Formula & Space group & Functional & Remark & Energy relative to the composition-weighted average of KO$_{3}$Br and KO$_{3}$Cl in their R3m forms [meV atom⁻¹] \\
\hline
K2O6BrCl & R3m & r²SCAN+rVV10 & doubtful: it includes the strain energy of another functional's geometry & 7.502 \\